Simulation summary

At the SevenNet-0 (machine-learned potential) level, a BiNaSeTe(11-20) slab (R3m, no. 160) (4.4 Å film) shows a surface formation energy of 0.18 J/m².
At the MACE-MPA-0 (machine-learned potential) level, an AlAuO2(11-20) slab (R-3m, no. 166) (5.8 Å film) shows a surface formation energy of 1.07 J/m².
At the PET-OMat-S (machine-learned potential) level, the (010) surface of Zr3WRu2Si3 (Amm2) (5.9 Å film) shows a surface formation energy of 2.26 J/m².
According to PBEsol, a full-Heusler Co2GaMn(110) slab (4.0 Å film) has a surface formation energy of 2.42 J/m².
At the SevenNet-l3i5 (machine-learned potential) level, the (10-11) surface of hcp Re (P63/mmc) (10.5 Å film) shows a surface formation energy of 2.46 J/m².
At the PBE level, a wurtzite aluminium arsenide(10-10) slab (P63mc, no. 186) (17.4 Å film) (remark: doubtful: it includes the strain energy of another functional's geometry) shows a surface formation energy of 0.67 J/m².
According to PET-OMat-S (machine-learned potential), the (11-20) surface of nickeline (NiAs) (P63/mmc) (7.2 Å film) has a surface formation energy of 0.97 J/m².
At the PBE level, a MoSi6W2(001) slab (C222, no. 21) (13.2 Å film) (remark: doubtful: it includes the strain energy of another functional's geometry) shows a surface formation energy of 1.97 J/m².
According to PET-OMAD-S+D3(BJ) (machine-learned potential), an Al3As4In2P(010) slab (Imm2, no. 44) (8.2 Å film) has a surface formation energy of 0.97 J/m².
At the PBE level, an AuLiTe4(010) slab (P2/c, no. 13) (4.4 Å film) (remark: doubtful: it includes the strain energy of another functional's geometry) shows a surface formation energy of 0.13 J/m².
According to PW91, the (11-20) surface of rhombohedral Bi (R-3m) (13.7 Å film) (remark: doubtful: it includes the strain energy of another functional's geometry) has a surface formation energy of 0.39 J/m². Measurements on Bi (phase not stated) find a mean surface energy of 0.55 J/m² (523 K, approximate value).
At the PBE level, an AlBNP(11-20) slab (P3m1, no. 156) (9.5 Å film) shows a surface formation energy of 1.22 J/m².
According to LDA, the (100) surface of InGaSeTe (C2) (12.7 Å film) (remark: doubtful: it includes the strain energy of another functional's geometry) has a surface formation energy of 0.19 J/m².
According to PET-MAD-S 1.6 (machine-learned potential), an AsCaCdCl(11-20) slab (P-6m2, no. 187) (4.7 Å film) has a surface formation energy of 0.24 J/m².
According to PBEsol, a NiPtSi2(110) slab (P4mm, no. 99) (9.2 Å film) has a surface formation energy of 0.92 J/m².
At the SevenNet-0 (machine-learned potential) level, the (11-20) surface of MgZnO2 (R-3m) (4.6 Å film) shows a surface formation energy of 1.93 J/m².
According to LDA, the (100) surface of MgCuP (Pnma) (9.7 Å film) (remark: doubtful: it includes the strain energy of another functional's geometry) has a surface formation energy of 1.29 J/m².
At the r2SCAN level, a wurtzite boron monophosphide(11-20) slab (9.5 Å film) shows a surface formation energy of 1.73 J/m².
According to RPBE, the (101) surface of SrNi2As2 (I4/mmm) (7.6 Å film) (remark: doubtful: it includes the strain energy of another functional's geometry) has a surface formation energy of 0.67 J/m².
According to PET-MAD-S 1.6 (machine-learned potential), a MoN2W(11-20) slab (P3m1, no. 156) (4.4 Å film) has a surface formation energy of 1.42 J/m².
At the PBE level, a beta1-AlCu3(110) slab (4.1 Å film) shows a surface formation energy of 1.33 J/m².
According to SevenNet-0 (machine-learned potential), a GaPbY(10-10) slab (P-62m, no. 189) (19.9 Å film) has a surface formation energy of 0.71 J/m².
At the PET-OMat-S (machine-learned potential) level, a PbS2Sn(010) slab (Amm2, no. 38) (10.3 Å film) shows a surface formation energy of 0.34 J/m².
At the PBEsol level, the (010) surface of NbSb2 (C2/m) (7.2 Å film) shows a surface formation energy of 1.45 J/m².